According to HSE06@PBE, ordered In0.4Al0.6P0.4As0.6 (Cm) has a calculated energy gap of 1.79 eV. At the r²SCAN level, AlGaInP3 (Cm) shows a smallest interatomic separation of 2.360 Å. According to PBEsol, a freestanding sheet of H2O6P2Zr (P-3m1) (1 monolayer) has an ionisation energy of 6.35 eV. According to r²SCAN, N on the O site (N_{O}) (3-fold site) in Cu7InO4 (C2/m) (1 of 8 replaced) has an energy of substitution of 2.79 eV. At the PBE level, the (110) face of AlMn2Zn (P4/mmm) (5.7 Å thick) shows a density of states within about 0.2 eV of the Fermi energy of 0.788 states/eV per atom, a spin polarization around the Fermi energy of -23.13 % and a highest spin moment of any atom of 3.187 μB. At the PBE level, the (101) face of L10 FePt (17.5 Å thick) shows a density of states within about 0.2 eV of the Fermi energy of 0.741 states/eV per atom, a spin polarization around the Fermi energy of -50.69 % and a highest spin moment of any atom of 3.058 μB. At the PBEsol level, a neutral Ti-on-Ru antisite (Ti_{Ru}) in B2 RuTi (Pm-3m) (32-atom cell, Ti-rich growth conditions) (remark: doubtful: it includes the strain energy of another functional's geometry) shows an E_form of 0.18 eV. According to PET-MAD-S 1.6 (machine-learned potential), the (010) face of ordered W0.5Mo0.5GeSi (Cmmm) (8.1 Å thick) has a surface energy of 1.58 J/m^2.